Task: estimate the r2SCAN meta-GGA result for Zr2PdPtGa2 [P-6m2].
Answer: average Zr Bader charge 1.50 e, average Pd Bader charge -1.18 e, average Pt Bader charge -1.66 e and average Ga Bader charge -0.08 e